DFT results

At the RPBE//r2SCAN+rVV10 level, the reaction N-SiHCl2* + N → N-SiCl2* + NH (hydrogen abstraction by a radical; following N-H* + SiHCl3 → N-SiHCl2* + HCl; the grafted Si is bonded to one NH of the surface) on β-Si3N4(0001) surface with 6.0 NH2/nm² and 6.0 NH/nm² (calculated in a cell of 1.50 square nanometers) (remark: not checked against measurements) shows an activation barrier (from the adsorbed state) of 0.29 eV, a transition-state energy (relative to the separated reactants) of 0.32 eV, a reverse barrier (from the adsorbed products) of 0.29 eV and an overall barrier (largest rise from any state to a later one, desorption included) of 0.32 eV. At the RPBE//r2SCAN+rVV10 level, the ligand transfer F* + Zn(CH3)2 → CH3* + ZnF(CH3), which hands CH3 to a top Zr atom (originally bonded to 6 F) on (100) face of β-ZrF4 (simulation cell with a 1.54 nm² cross-section parallel to the surface) (remark: r2SCAN+rVV10 missed its lab check on barriers; the saddle covers only part of the step; the saddle may be that of another motion) shows an activation barrier (from the adsorbed state) of 0.04 eV, a transition-state energy (relative to the separated reactants) of 0.60 eV, a reverse barrier (from the adsorbed products) of -0.03 eV and an overall barrier (largest rise from any state to a later one, desorption included) of 1.38 eV. At the RPBE//r2SCAN+rVV10 level, the reaction O-InMe2* + O3 → O-InMe(CH2-OOOH)* (oxidant's insertion; following O-H* + InMe3 → O-InMe2* + CH4; the grafted In is bonded to one O and one OH of the surface) on hydroxylated bixbyite In2O3(111) surface with a bridging OH density of 3.4 nm⁻² (cell cross-section 1.78 nm² parallel to the surface) (remark: not checked against measurements; a higher saddle may lie on the way; a lower path may exist; one determinant describes ozone poorly) shows an activation barrier (from the adsorbed state) of 0.51 eV, a transition-state energy (relative to the separated reactants) of 0.82 eV, a reverse barrier of 2.23 eV and an overall barrier (largest rise from any state to a later one) of 0.82 eV. According to HSE06-D3(BJ)//r2SCAN+rVV10 with a ωB97M-V cluster correction, the reaction O-H* + O-Mg(EtCp)* → (O)2Mg* + EtCpH (later ligand exchange; following O-H* + Mg(EtCp)2 → O-Mg(EtCp)* + EtCpH; the grafted Mg is bonded to one O and one OH of the surface) on a-SiO2 slab with a surface OH concentration of 4.1 per nm² (calculated in a cell of 1.45 square nanometers) (remark: r2SCAN+rVV10 missed its lab check on barriers; one patch of a glass that a learned potential made) has an activation barrier (largest rise from a minimum to a saddle) of 0.82 eV, a reverse barrier (from the adsorbed products) of 0.74 eV and an overall barrier (largest rise from any state to a later one, desorption included) of 2.14 eV.